Calculated properties

Formula, Space group, System, Method, Remark, Pair interaction energy E_int (negative values indicate attraction) [eV]
Ca9Ag18Cd2Ga16, "I4mm, no. 107", dopants on nearby sites, hybrid DFT (HSE06), doubtful: it includes the strain energy of another functional's geometry, -0.037
Na6Ca3Ge3Se2Br16, P1, close pair, PET-OMat-S (machine-learned potential), -, -0.651
Sc3Al3SiN5, "Cm, no. 8", pair in the far arrangement, PET-OMAD-S+D3(BJ) (machine-learned potential), "doubtful: the cells may differ in a second way, such as a distortion that only some of them made, so their differences needn't come from the stated change", -1.506
LaTi7Ni4, "I-4m2, no. 119", mid pair, HISS, doubtful: it includes the strain energy of another functional's geometry, -0.756
V7SiAl4C4, "P-3m1, no. 164", mid pair, MACE-MPA-0 (machine-learned potential), -, 0.051
CaPb7Se8, "Fmm2, no. 42", dopants on nearby sites, revTPSS, doubtful: it includes the strain energy of another functional's geometry, -0.004
Mg2GaHg5Te8, "P1, no. 1", dopants on nearby sites, hybrid DFT (HSE06), doubtful: it includes the strain energy of another functional's geometry, 0.306
Ru4SeCl9Br2, "Pmm2, no. 25", pair in the far arrangement, rev-vdW-DF2, doubtful: it includes the strain energy of another functional's geometry, 0.066
Sc9Hf6As2N10, Cm, close pair, hybrid DFT (HSE06), doubtful: it includes the strain energy of another functional's geometry, -1.503
Ca5H5BrCl9, "P1, no. 1", dopants on nearby sites, DFT-LDA, doubtful: it includes the strain energy of another functional's geometry, 0.012
Mn6Co6WGe5, "P-62m, no. 189", mid pair, DFT (r2SCAN), doubtful: it includes the strain energy of another functional's geometry, 0.044
Ga4B4P5TeSb2, "P1, no. 1", mid pair, DFT (PBEsol), doubtful: the reference from which the result counts may be unsound, 0.278
Pd4Al7Co, "Fd-3m, no. 227", pair in the far arrangement, DFT (PBEsol), doubtful, 0.189
Ti17Sn, Cmme, far pair, DFT-LDA, doubtful: it includes the strain energy of another functional's geometry, 0.104
Ir6Te15Se, "P-1, no. 2", pair in the far arrangement, rMS-RPBEl, doubtful: it includes the strain energy of another functional's geometry, -0.002
BaSr5TiO8, P4/mmm, middle pair, CAM-B3LYP, doubtful: it includes the strain energy of another functional's geometry, -0.006